Calculated properties

## NiCo4Ru(010) surface (#38), t_film = 7.5 Å
HSE06 results
remark: doubtful: it includes the strain energy of another functional's geometry
surface energy: 1.6 J/m²

## Pt4Mo5(110) surface (#139), t_film = 17.7 Å
optPBE-vdW results
remark: doubtful: it includes the strain energy of another functional's geometry
surface energy: 2.2 J/m²

## SnPb3Se4(010) surface (#12), t_film = 6.4 Å
r2SCAN results
surface energy: 0.5 J/m²

## AlCu3Ti2(100) surface (#65), t_film = 4.1 Å
PBEsol results
surface energy: 1.9 J/m²

## Ni3Ti3GeSi2(10-10) surface (#189), t_film = 21.0 Å
MACE-MPA-0 (machine-learned potential) results
surface energy: 2.6 J/m²

## Pb3SnS4 (R-3m), (10-10) surface, 3.6 Å film
PBEsol results
surface energy: 0.5 J/m²

## ordered Mg0.5Zn0.5Te(110) surface (#122), t_film = 20.0 Å
PBEsol results
surface energy: 0.3 J/m²

## BiScS3(100) surface (#11), t_film = 18.3 Å
r2SCAN results
surface energy: 0.6 J/m²

## TiRuRhIn (F-43m), (110) surface, 8.8 Å film
r2SCAN+SOC results
remark: doubtful: it includes the strain energy of another functional's geometry
surface energy: 2.0 J/m²

## Ru5NbTi4(110) surface (#123), t_film = 8.7 Å
MACE-MPA-0 (machine-learned potential) results
surface energy: 2.3 J/m²

## Ti2RuNiGe2 (Pmn21), (100) surface, 3.8 Å film
HSE03 results
remark: doubtful: it includes the strain energy of another functional's geometry
surface energy: 1.9 J/m²

## Ti2Pt3Cu3 (R32), (10-10) surface, 8.1 Å film
r2SCAN+rVV10 results
remark: doubtful: it includes the strain energy of another functional's geometry
surface energy: 2.3 J/m²

## TaLaN2O(110) surface (#26), t_film = 9.9 Å
PBEsol results
surface energy: 1.8 J/m²

## Ru2Mo(110) surface (#12), t_film = 10.5 Å
r2SCAN results
surface energy: 3.1 J/m²

## HgRb2GeSe4(100) surface (#82), t_film = 11.6 Å
HSE06 results
surface energy: 0.1 J/m²

## AuBa2O4(001) surface (#139), t_film = 6.4 Å
HSE06 results
remark: doubtful: it includes the strain energy of another functional's geometry
surface energy: 0.5 J/m²